First-principles data

Ag6 Au5 Pd1 in C2/m by DFT (r2SCAN) -> DOS at E_F 0.26 per eV per atom